Calculated properties

hexagonal niobium antimonide (NbSb) (P6_3/mmc, no. 194) was studied in r2SCAN, where its calculated band gap equals 0.0 eV.